Calculations on a neutral vacant Ni site in SrMoNiP$_2$ [I$\bar{4}$m2, no. 119] (25-atom cell) with DFT (PBEsol) yield an electronic DOS in a window of about ±0.4 eV centered on the Fermi energy of 0.508 states/eV per atom.
Calculations on Cd on the Cu site in CuHgF$_5$ [C2/m, no. 12] (1 in 4) with HSE03 (remark: doubtful: the moment doesn't fit the electron count, so bands are partly filled on this k-mesh) yield a calculated max. energy gap near E$_F$ of 1.516 eV, a calculated E$_{LUMO}$ − E$_{HOMO}$ of 0.000 eV, a net spin magnetisation per cell of 1.752 μ_B and a largest on-site spin moment of 1.169 μ_B.
With PET-OMat-S (machine-learned potential), we obtain for Mg$_4$Bi$_3$ [I$\bar{4}$3d, no. 220] a stiffness matrix element C11 of 40.19 GPa, a stiffness matrix element C12 of 29.28 GPa and a stiffness matrix element C44 of -1.13 GPa.
With r²SCAN+D3(BJ)-ATM, we obtain for NbPd$_8$(100) [I4/mmm, no. 139] (16.5 Å film) a calculated band gap of 0.00 eV.